Computed values

r2SCAN+rVV10 predicts that Cs4HF3 in Pm-3m has a nearest neighbours (Cs–F) of 3.00 Å and a nearest neighbours (Cs–H) of 3.00 Å.
r2SCAN predicts that Sr₂Co₂GaC in Immm, No. 71 has a nearest neighbours (Co–C) of 1.78 Å, a nearest neighbours (Co–Ga) of 2.43 Å and a nearest neighbours (Sr–C) of 2.74 Å.
r2SCAN gives Ba₂Au₅Si₂ in P4/mmm, No. 123 a resistivity times mean free path along worst axis of 44.1 ×10⁻¹⁶ Ω m².
r2SCAN+rVV10 gives Gd₂O₂IBr in P4mm, No. 99 a hole mass (in the ab plane) of 0.58 m_e.
r2SCAN predicts that LaBi₃Ti₃O₁₂ in Pc, No. 7 has an elastic constant (C46) of -0.7 GPa.
r2SCAN gives V₃Ru₅ in Pbam, No. 55 a plasma frequency of 3.44 eV, a rms Fermi velocity of 4.17 ×10⁵ m/s, a resistivity times mean free path of 18.7 ×10⁻¹⁶ Ω m², a lowest plasma frequency of 3.06 eV, a highest plasma frequency of 3.65 eV and a resistivity times mean free path along best axis of 15.7 ×10⁻¹⁶ Ω m².
HSE06 predicts that Sr₃FeTc₂O₉ in P3̄m1, No. 164 has a sizes of the largest moments within atomic spheres (Fe) of 3.99 μB and a sizes of the largest moments within atomic spheres (Tc) of 1.28 μB.
r2SCAN predicts that Ti6WRu5 in Immm has a resistivity times mean free path along worst axis of 12.5 ×10⁻¹⁶ Ω m².
r2SCAN gives PdCu3Ga3 in P63/m a volume of 13.5 Å³ per atom.
r2SCAN+rVV10 gives CsPb₂BiBr₈ in P2/m, No. 10 a formation energy of -1.08 eV per atom.
r2SCAN gives Mn₃Ir₄Al in Pmmm, No. 47 a nearest neighbours (Ir–Al) of 2.57 Å and a nearest neighbours (Mn–Ir) of 2.61 Å.
r2SCAN predicts that Sc₂Mg₂Ag₃Zn in P4̄m2, No. 115 (remark: metallic, and in good metals electrons carry most of the heat) has an electronic thermal conductivity by Wiedemann Franz at 300 K of 40 W/(m K), a bulk over shear modulus of 2.32, a longitudinal sound speed of 4.59 km/s, a transverse sound speed of 2.40 km/s, a mean sound speed of 2.68 km/s, a Debye temperature of 302 K and a minimum lattice thermal conductivity of 0.74 W/(m K).
As measured, NiAl2O4 (Fd-3m) has a refractive index of 1.875 (at 589 nm). r2SCAN+U shifted to the HSE06 gap gives NiAl₂O₄ in Cm, No. 8 a refractive index at long wavelengths of 1.79, an electronic permittivity of 3.20, a refractive index at 589 nm of 1.81, a birefringence at long wavelengths of 0.008, a birefringence at 589 nm of 0.008 and a Abbe number of 54.
r2SCAN predicts that Hf5Ge2Sb2 in Cmce has a nearest neighbours (Ge–Ge) of 2.73 Å, a nearest neighbours (Hf–Ge) of 2.75 Å and a nearest neighbours (Hf–Sb) of 2.89 Å.
r2SCAN predicts that Zr₃P in Pnma, No. 62 has a states at the Fermi level per eV per atom of its element (Zr 4d) of 0.93 and a states at the Fermi level per eV per atom of its element (P 3p) of 0.091.
r2SCAN predicts that LaNi₆Ga₆ in Immm, No. 71 has a plasma frequency of 3.50 eV, a rms Fermi velocity of 3.50 ×10⁵ m/s, a resistivity times mean free path of 15.6 ×10⁻¹⁶ Ω m², a lowest plasma frequency of 2.55 eV, a highest plasma frequency of 4.82 eV and a resistivity times mean free path along best axis of 9.47 ×10⁻¹⁶ Ω m².
r2SCAN+U shifted to the HSE06 gap gives Mn3SnO8 in P63mc an onset of direct absorption at 1 per μm of 3.49 eV, a calculated onset above band gap of 0.14 eV, an onset of direct absorption at 10 per μm of 3.80 eV, a direct absorption at 589 nm of 0.00 per μm and an efficiency of an ideal solar cell 0.5 μm thick by direct absorption of 1.4 %.
r2SCAN+rVV10 predicts that LaI₂ in I4/mmm, No. 139 has a states at Fermi level with spin-orbit coupling of 0.38 per eV per atom.
r2SCAN predicts that AlCr₄Se₈ in F4̄3m, No. 216 has a states at the Fermi level of 0.68 per eV per atom.
r2SCAN predicts that NiRuTe₄ in P2₁/c, No. 14 has an electrons per atom (filled shells, Te 5p) of 4.1 and a band centre from the Fermi level (filled shells, Te 5p) of -3.75 eV.
r2SCAN predicts that NiCu₄Zn₄ in I4/mmm, No. 139 has a nearest neighbours (Ni–Zn) of 2.46 Å and a nearest neighbours (Cu–Cu) of 2.52 Å.
r2SCAN+rVV10 predicts that Cs₅RbH₆ in C2/m, No. 12 has a volume of 30.3 Å³ per atom.
r2SCAN predicts that CaPtAgGa₂ in P4/nmm, No. 129 has an absorption of a small sphere in water (400 to 700 nm) of 28 μm²/μm³ and an absorption of a small sphere in water (700 to 1350 nm) of 4.1 μm²/μm³.
r2SCAN gives Co₄AgGa₅ in P4/mmm, No. 123 a reflectance (450 nm) of 43 %, a reflectance (550 nm) of 46 %, a reflectance (633 nm) of 51 % and a reflectance (650 nm) of 52 %.